Computed values

Sc_Al–V_N pair at the 180° domain wall lying in the (21-30) plane of wurtzite AlN, an IDB* with a kink every 2½ cells, whose step moves those kinks, charge +1, defect at (0.333, 0.667, 0) and (0.667, 0.333, 0) of the non-polar parent's cell, one defect per 82 Å² of wall by r2SCAN on r2SCAN+rVV10 geometries (remark: not checked against measurements; uncorrected for its images' field, which can attract the wall) => energy barrier for the domain wall to step through the defect in the easier direction 0.216 eV, energy barrier for the DW to step through the point defect, hard direction of motion 0.219 eV, overall energy barrier for the domain wall to pass the defect, easier direction 1.405 eV, ΔE_barrier for the DW to pass the defect, overall, harder direction 1.417 eV
SiMe3(NMe2) adsorbed on chlorinated rutile TiO2(110), with 2.6 terminal Cl and 2.6 bridging Cl per nm², coverage 0.87 per nm², intact by r2SCAN+rVV10 (remark: the gap nearly closes, so it's sensitive to the cell and method) => shortest bond from adsorbate C to surface Ti 2.90 angstrom, largest change in Si-C bond length on adsorption 0.023 angstrom
H-loss step CH3CH* → CH2CH* + H* on the ScSi(010) slab (Sc/Si-terminated, bulk cell edges c < a < b) by optB88-vdW//rev-vdW-DF2 (remark: the same calculation in rev-vdW-DF2 missed its lab check) => intrinsic activation energy of the surface step, from the adsorbed reactant 0.41 eV
TiO2 (rutile phase, 8-f.u. supercell, 4 Ti replaced with Ge), one quasi-random cell, stress-free, space group Cm, the ideal rutile cell's axes a ≤ b by PBEsol on r2SCAN+rVV10 geometries (remark: not checked against measurements) => ⟨Z*_aa⟩ of Ti 5.64 e, mean Ti BEC along b 5.64 e, ⟨Z*_cc⟩ of Ti 6.91 e, ⟨Z*_aa⟩ of Ge 4.60 e, mean Ge BEC along b 4.60 e, ⟨Z*_cc⟩ of Ge 4.90 e
reaction W((CH3)3CN)2(N(CH3)2)2(g) + 2 SiH3CH3(g) → WSi2(s) + 2 CH3C(CH2)CH3(g) + 2 CH3NCH2(g) + 2 HCN(g) + 7 H2(g) by ωB97M(2) with measured sublimation enthalpies and rev-vdW-DF2's formation energy of the solid (remark: the same calculation in ωB97M-V missed its lab check) => change in enthalpy on reaction, ΔH, at 298 K 6.48 eV
the product complex of the gas-phase reaction Si(OCH3)3(CH2CH2CH3) + Si(O)(OSiH3)3 → Si(OCH3)3(CH2CHCH3) + Si(OH)(OSiH3)3, doublet; second reactant: a molecular model of a non-bridging oxygen, which is an Si-O radical; surface modeled: silica by ωB97M-V//ωB97X-D3(BJ) (remark: not checked against measurements) => ΔH(298 K) relative to separated reactants -161.2 kJ mol⁻¹
Mo(110) (clean surface), C atom (bonded to H and 2 N) of intact adsorbed 1,2,4-triazole, coverage 0.89 per nm² by r2SCAN ΔSCF on r2SCAN+rVV10 geometries (remark: not checked against measurements) => core-level C 1s binding-energy shift (relative to C bonded to H and 2 N in gaseous triazole, 1.32 and 1.36 Å from its heavy neighbours, after adding the adsorbate-free surface's work function) -1.71 eV, initial-state part of the C 1s shift (relative to C bonded to H and 2 N in gaseous triazole, 1.32 and 1.36 Å from its heavy neighbours, after adding the adsorbate-free surface's work function) 1.85 eV, final-state (screening) part of the C 1s shift (relative to C bonded to H and 2 N in gaseous triazole, 1.32 and 1.36 Å from its heavy neighbours, after adding the adsorbate-free surface's work function) -3.56 eV
gaseous Fe(CO)4(PH3) by PBE0-D3(BJ) => permanent dipole moment 3.53 D, HOMO energy level -6.80 eV, computed HOMO/LUMO gap, ΔE_H-L 5.62 eV, zero-point vibrational energy 166.0 kJ mol⁻¹, S° at T = 298 K 445 J/(mol K), harmonic wavenumber of the most intense infrared absorption 2072 1/cm
low-cristobalite SiO2 (101) facet terminated by single silanols at 4.9/nm², Al atom (in AlClH2N; bonded to N and Cl, and to 2 O of the surface) of the adsorbed product of the step O-AlCl2* + NH3 → O-AlCl(NH2)* + HCl (earlier: AlCl3 monomer binds at O-H and loses Cl as HCl), coverage 0.61 per nm² by PBEsol ΔSCF on r2SCAN+rVV10 geometries (remark: its lab check passed, but had no case like this; its calibration, in a metal, may not carry over; the product may have lower forms) => Al 2p3/2 XPS binding energy referred to the vacuum level of the surface before adsorption and calibrated to a single measured peak 80.38 eV
slab model of the orthorhombic Pca21 ZrO2 (111) surface (free-standing, 5 cation layers), polar axis c, at +3% biaxial strain, with 1 × (OH⁻ added on the positive face and H⁺ added on the negative face) per 49 Å² cell by r2SCAN+rVV10 (remark: not checked against measurements) => effective coordination number (ECoN) of cation layer 1 from the positive polar face 5.7, effective coordination number (ECoN) of cation layer 2 from the positive polar face 6.5, effective coordination number (ECoN) of cation layer 3 from the positive polar face 6.5, effective coordination number (ECoN) of cation layer 4 from the positive polar face 6.5, effective coordination number (ECoN) of cation layer 5 from the positive polar face 5.5
low-density non-crystalline InGaZnO4 (mass density 5.24 g/cm³), O atom (bonded to 1 In and 2 Ga; 3.16 Å from the defect) at an O vacancy (charge 0; the missing O was bonded to 2 In and 2 Zn; nearest metals In at 1.7 Å, Zn at 1.9 Å, In at 2.1 Å, Zn at 2.1 Å and Ga at 3.4 Å) by r2SCAN (remark: not checked against measurements; a learned potential made the glass; with the core hole its sign may differ) => initial-state O 1s core-level binding energy shift relative to the O average in the defect-free film -0.18 eV, initial-state O 1s core-level shift (CLS) from the same atom's binding energy in the pristine structure -0.19 eV
gas-phase reaction RuBr4 → RuBr3 + Br by PBE0-D3(BJ) (remark: not checked against measurements) => reaction enthalpy for bond cleavage at 298 K 197.3 kJ mol⁻¹, ΔrS(298 K, 1 bar) 161 J/(mol K)
CuAl2 [I4/mcm], Cr on Al's site by r2SCAN + defect scattering theory (remark: not checked against measurements; the functionals differ widely) => orientationally averaged specific residual resistivity (dilute limit) 7.89 μΩ cm per at.%, specific residual resistivity along the a axis (dilute limit) 8.37 μΩ cm per at.%, residual resistivity increase per at.% of defects along [001], dilute limit 6.92 μΩ cm per at.%
slab model of the orthorhombic Pca21 HfO2 (111) surface (free-standing, 4 cation layers), polar axis c, bare by r2SCAN+rVV10 (remark: not checked against measurements) => average net cation charge from Bader analysis in cation layer 1, counted from the face with positive bound charge 2.63 e, average net cation charge from Bader analysis in cation layer 2, counted from the face with positive bound charge 2.66 e, average net cation charge from Bader analysis in cation layer 3, counted from the face with positive bound charge 2.67 e, average net cation charge from Bader analysis in cation layer 4, counted from the face with positive bound charge 2.64 e
bare Ru(0001) slab, reaction Ru(EtCp)(dmpd) → C14H19Ru* + H* (by C-H scission; Ru(EtCp)(dmpd) = (2,4-dimethylpentadienyl)(ethylcyclopentadienyl)ruthenium) at a full inhibitor layer of 3-hexyne (bound by hexyne → C6H9* + ½ H2; 3.2 per nm²), 1.57 nm² cell, gas at 10 Pa by transition-state theory on rev-vdW-DF2//r2SCAN+rVV10 (remark: not checked against measurements; a product has no bond to the surface, and might desorb; with estimated vibrations) => log10 of the backward rate constant (s⁻¹) at 250 °C 3.5
gas-phase dissociative electron attachment e⁻ + HfCl4(NHMe2) → HfCl3(NHMe2) + Cl⁻ by B2GP-PLYP-D3(BJ)//ωB97X-D3(BJ) (remark: not checked against measurements) => thermochemical threshold at 0 K 1.68 eV
surface reaction CH3CH_ads → CH3_ads + CH_ads at the Co/Si-terminated (100) surface of CoSi by optB88-vdW//rev-vdW-DF2 (remark: not checked against measurements) => reaction energy with each species adsorbed separately 0.12 eV
amorphous Ta2O5 with 4.7×10¹⁴ OH/cm², reaction [C2H5O]* + Hf(NMe2)4 → NMe2* + [C2H5O]Hf(NMe2)3 (Hf(NMe2)4 = tetrakis(dimethylamido)hafnium) at a full inhibitor layer of ethanol (bound by EtOH + OH* → C2H5O* + H2O; 4.7 per nm²), 1.27 nm² cell, gas at 10 Pa by transition-state theory on rev-vdW-DF2//r2SCAN+rVV10 (remark: not checked against measurements; from a constrained structure, not a true saddle; in the adsorbed product the ligand only bridges to the surface; one patch of a glass that a learned potential made; the products lie above the transition state; the slab has a lower form; with estimated vibrations) => log10 of the site-normalised net rate (s⁻¹) at 150 °C, parallel reactions not considered -8.6, log10 of the site-normalised net rate (s⁻¹) at 250 °C, parallel reactions not considered -8.3, log10 of the site-normalised net rate (s⁻¹) at 350 °C, parallel reactions not considered -8.0
wurtzite AlN with B on 20.8% of the cation sites, stress-free, one quasi-random Al38B10N48 cell, single domain by r2SCAN+rVV10 (remark: not checked against measurements) => piezoelectric stress coefficient e33 0.97 C/m2, piezoelectric stress coefficient e31 -0.36 C/m2, piezoelectric stress coefficient e15 -0.12 C/m2, clamped-film piezoelectric coefficient e31,f -0.66 C/m2
additional F atom in a-TiN, in one cell, at the highest saddle of the easiest endless path, with nearby atoms Ti 2.03, Ti 2.03, Ti 2.09, N 2.23 Å away by r2SCAN (remark: a learned potential made the glass) => Bader effective charge of F -0.79 e, estimated partial volume per F atom 11.3 Å^3, max. host atom displacement (N moves most) 0.76 angstrom
gaseous TaCl3(NEtMe), name: trichloro(ethylmethylamido)tantalum by ωB97X-D3(BJ) => center-to-ligand d_min(Ta–Cl) 2.297 angstrom, longest center-to-ligand Ta–Cl distance 2.314 angstrom, Ta-N internuclear distance 1.921 angstrom, smallest chlorine–tantalum–chlorine angle 103 degrees, largest Cl–Ta–Cl bond angle 126 degrees, smallest angle between Ta–Cl and Ta–N bonds at the same Ta atom 102 degrees
amorphous In-Ga-Zn-O (In:Ga:Zn = 3:1:1), In atom (neighbours O at 2.07, 2.16, 2.17 and 2.19 Å; H at 1.85 Å; nearest metal In at 3.13 Å; 1.85 Å from the defect) at an O vacancy holding two H (charge 0; as two H on metals; the missing O was bonded to 3 In; nearest metals In at 2.0 Å, In at 2.2 Å, In at 2.5 Å, Zn at 2.6 Å and In at 3.6 Å) by r2SCAN (remark: not checked against measurements; a learned potential made the glass; with the core hole its sign may differ) => initial-state In 1s core-level binding energy shift relative to the In average in the defect-free film 0.70 eV, initial-state In 1s core-level shift (CLS) from the same atom's binding energy in the pristine structure 0.59 eV
Si(100)-(2×1), with one Cl on each dimer atom, surface Cl atom (bonded to Si; 1.1 Å below the adsorbate-free surface's top heavy atom) beside intact adsorbed 1,3-dimethylimidazol-2-ylidene, coverage 0.85 per nm² by r2SCAN ΔSCF on r2SCAN+rVV10 geometries (remark: a bond of the surface opens) => Cl 2p3/2 XPS binding energy referred to the vacuum level of the surface before adsorption and calibrated to a single measured peak 202.84 eV
interstitial oxygen in amorphous gallium zinc oxide (Ga:Zn = 5:1), at a site where it rests at charge 0 as a peroxide ion, with O bonded to Zn at 2.05 Å, Ga at 2.11 Å, Ga at 2.34 Å, and O bonded to Ga at 1.83 Å by r2SCAN (remark: a learned potential made the glass; not checked against measurements, and a related check on crystals missed; a single hole may be bound too weakly; one site in one model) => (0/-1) level's depth below the conduction band minimum 1.34 eV, (-1/-2) level's depth below the conduction band minimum 1.45 eV, (0/-1) level relative to the valence band maximum 0.92 eV, (-1/-2) level relative to the valence band maximum 0.81 eV